Calculated properties

amorphous CaO/MgO/Al2O3-doped SiO2 (14.4 mol% CaO, 7.2 mol% MgO and 2.6 mol% Al2O3) was studied in r²SCAN+rVV10 (remark: a learned potential made the glass), where its mass density ρm equals 2.504 g/cm^3, its Young's modulus (Y) equals 71.0 GPa, its average cation coordination number equals 4.29, its mean bond length equals 1.808 Å and its ΔE_form equals -3.03 eV atom⁻¹.
Within r²SCAN+rVV10, a-B0.45N0.45H0.1 (2.559 g/cc) (remark: a learned potential made the glass) is found to have a Young's modulus (Y) of 276 GPa, an average coordination number of 3.31, a mean bond length of 1.489 Å, a ΔE_form of -0.856 eV atom⁻¹ and a pressure (p) of 5.1 GPa.
a-Te50Sb22Ge15Se13 was studied in r²SCAN+rVV10 (remark: a learned potential made the glass), where its mass density ρm equals 5.548 g/cm^3, its Young's modulus (Y) equals 21.8 GPa, its average coordination number equals 2.67, its mean bond length equals 2.748 Å and its ΔE_form equals -0.0249 eV atom⁻¹.
a-Ti0.8Zr0.2O2 was studied in r²SCAN with HSE06's shift (remark: a learned potential made the glass), where its theoretical Tauc-plot optical bandgap equals 4.03 eV and its refractive index (633 nm) equals 2.399.
amorphous Fe57Co16P16Nb11 alloy was studied in r2SCAN (remark: a learned potential made the glass), where its mass density ρm equals 7.569 g/cm^3, its average coordination number equals 12.4, its mean bond length equals 2.611 Å and its ΔE_form equals -0.113 eV atom⁻¹.
amorphous Hf50Lu39Si11 oxynitride with 50% N was studied in r²SCAN with HSE06's shift (remark: a learned potential made the glass), where its theoretical Tauc-plot optical bandgap equals 3.47 eV and its refractive index (633 nm) equals 2.318.
Within r²SCAN with HSE06's shift, a-S38Ge33Te29 (remark: a learned potential made the glass; this method failed a lab check: Tauc gap, between like materials) is found to have a theoretical Tauc-plot optical bandgap of 0.904 eV.
Within r2SCAN, a-HfO2-TiO2-MgO (23 mol% TiO2 and 20 mol% MgO, balance HfO2) (remark: a learned potential made the glass) is found to have a total dielectric constant (electronic + ionic) of 18.9.
Within r²SCAN with HSE06's shift, a-GeO2-Nb2O5-Ta2O5-HfO2 (26.7 mol% HfO2, 17.3 mol% Nb2O5 and 16 mol% Ta2O5, balance GeO2) (remark: a learned potential made the glass) is found to have a theoretical Tauc-plot optical bandgap of 4.55 eV and a refractive index (633 nm) of 1.985.
amorphous Ge30P10S40Se20 was studied in r²SCAN with HSE06's shift (remark: a learned potential made the glass; this method failed a lab check: Tauc gap, between like materials), where its theoretical Tauc-plot optical bandgap equals 1.87 eV.
Within r2SCAN, a-ZnO-GeO2-WO3 (28 mol% GeO2 and 17 mol% WO3, balance ZnO) (remark: a learned potential made the glass) is found to have a total dielectric constant (electronic + ionic) of 10.8.
amorphous Ge18Si10S72 was studied in a learned potential, where its ρ_mass equals 2.018 g/cm^3, its total atom concentration equals 31.20 atoms/nm³ and its average coordination number equals 2.575.
Within r²SCAN with HSE06's shift, a-SiO2-Al2O3-B2O3-CaO (12.1 mol% Al2O3, 12.1 mol% CaO and 9.1 mol% B2O3, balance SiO2) (remark: a learned potential made the glass) is found to have a theoretical Tauc-plot optical bandgap of 7.10 eV and a refractive index (633 nm) of 1.541.
a-B0.57N0.38H0.05 (3.420 g/cc) was studied in r²SCAN with HSE06's shift (remark: a learned potential made the glass; this method failed a lab check: refractive index), where its refractive index (633 nm) equals 2.731.
Within r²SCAN+rVV10, amorphous Zr74La26 oxynitride with 50% N (remark: a learned potential made the glass) is found to have a mass density ρm of 5.765 g/cm^3, a Young's modulus (Y) of 125 GPa, an average cation coordination number of 5.93, a mean bond length of 2.266 Å and a ΔE_form of -2.63 eV atom⁻¹.
Within r²SCAN+rVV10, a-B2O3-SiO2-CaO (28.2 mol% B2O3 and 21.8 mol% CaO, balance SiO2) (remark: a learned potential made the glass) is found to have a mean bond length of 1.755 Å and a ΔE_form of -2.84 eV atom⁻¹.
amorphous Ge18Se50Te32 was studied in r²SCAN with HSE06's shift (remark: a learned potential made the glass), where its refractive index (1550 nm) equals 3.071.
a-Hf0.7Al0.25Si0.05O0.75N0.75 was studied in r²SCAN+rVV10 (remark: a learned potential made the glass), where its mass density ρm equals 8.281 g/cm^3, its Young's modulus (Y) equals 162 GPa, its average cation coordination number equals 5.34, its mean bond length equals 2.064 Å and its ΔE_form equals -2.53 eV atom⁻¹.
Within r2SCAN, amorphous Ca65Mg30Pd5 alloy (remark: a learned potential made the glass) is found to have a mass density ρm of 1.832 g/cm^3, an average coordination number of 12.2, a mean bond length of 3.664 Å and a ΔE_form of -0.0578 eV atom⁻¹.
a-ZnO-GeO2-WO3 (23 mol% GeO2 and 17 mol% WO3, balance ZnO) was studied in r²SCAN+rVV10 (remark: a learned potential made the glass), where its mass density ρm equals 5.506 g/cm^3, its Young's modulus (Y) equals 65.4 GPa, its average cation coordination number equals 4.41, its mean bond length equals 1.904 Å and its ΔE_form equals -1.81 eV atom⁻¹.
Within r²SCAN with HSE06's shift, amorphous Ge25Sb15Se60 (remark: a learned potential made the glass; this method failed a lab check: Tauc gap, between like materials) is found to have a theoretical Tauc-plot optical bandgap of 1.42 eV.
Within r²SCAN with HSE06's shift, amorphous Y2O3/La2O3-doped SiO2 (10.1 mol% Y2O3 and 8.3 mol% La2O3) (remark: a learned potential made the glass) is found to have a refractive index (633 nm) of 1.659.
a-Ge40Te33Se27 was studied in r2SCAN (remark: a learned potential made the glass), where its total dielectric constant (electronic + ionic) equals 17.6.
Within r²SCAN with HSE06's shift, a-Ge44Te30Sb20As6 (remark: a learned potential made the glass) is found to have a refractive index (1550 nm) of 5.120.
Within r²SCAN with HSE06's shift, a-Si0.3B0.15N0.55 (2.791 g/cc) (remark: a learned potential made the glass; this method failed a lab check: refractive index) is found to have a refractive index (633 nm) of 2.038.
a-ZrO2-TiO2-TeO2 (30 mol% TiO2 and 20 mol% TeO2, balance ZrO2) was studied in r²SCAN with HSE06's shift (remark: a learned potential made the glass), where its theoretical Tauc-plot optical bandgap equals 3.95 eV and its refractive index (633 nm) equals 2.210.
amorphous As15Se73S12 was studied in r²SCAN with HSE06's shift (remark: a learned potential made the glass; this method failed a lab check: Tauc gap, between like materials), where its theoretical Tauc-plot optical bandgap equals 1.49 eV.
amorphous Si30Ga26Zn25W19 oxide was studied in r2SCAN (remark: a learned potential made the glass), where its total dielectric constant (electronic + ionic) equals 7.87.
amorphous La70Zr30 oxide was studied in r²SCAN with HSE06's shift (remark: a learned potential made the glass), where its theoretical Tauc-plot optical bandgap equals 5.09 eV and its refractive index (633 nm) equals 2.102.
a-Ge38Te34Sb16As12 was studied in r²SCAN with HSE06's shift (remark: a learned potential made the glass; this method failed a lab check: Tauc gap, between like materials), where its theoretical Tauc-plot optical bandgap equals 0.322 eV.
Within r2SCAN, a-Ti64N36 (remark: a learned potential made the glass) is found to have a mass density ρm of 4.817 g/cm^3, an average coordination number of 10.4, a mean bond length of 2.586 Å and a ΔE_form of -1.22 eV atom⁻¹.
amorphous WO3/In2O3-doped SnO2 (19 mol% WO3 and 5.8 mol% In2O3) was studied in r²SCAN+rVV10 (remark: a learned potential made the glass), where its mass density ρm equals 6.599 g/cm^3, its Young's modulus (Y) equals 108 GPa, its average cation coordination number equals 5.71, its mean bond length equals 2.039 Å and its ΔE_form equals -1.84 eV atom⁻¹.